## alpha-quartz silica, Sn-Li pair (Sn<sub>Si</sub>–Li<sub>i</sub>), charge +1, atom: O with 1 Si at 1.63 Å, 1 Li at 1.96 Å and 1 Sn at 1.96 Å, 2.0 Å from the defect
r²SCAN results
ground-state partial charge on oxygen from Bader analysis: -1.47 e
shift in the QTAIM atomic charge of O from its value in the defect-free crystal: 0.15 e

## amorphous-phase InGaZnO<sub>4</sub>, O atom (bonded to 1 In, 1 Ga and 2 Zn; 2.89 Å from the defect) at interstitial H (charge +1; as a hydroxyl; nearest metals In at 2.5 Å, Ga at 2.6 Å, Ga at 2.7 Å, Zn at 2.7 Å and In at 3.0 Å)
r²SCAN results
remark: such values missed their lab check; a learned potential made the glass
NQCC C_Q for ¹⁷O: 1.91 MHz
quadrupolar asymmetry parameter η<sub>Q</sub>: 0.35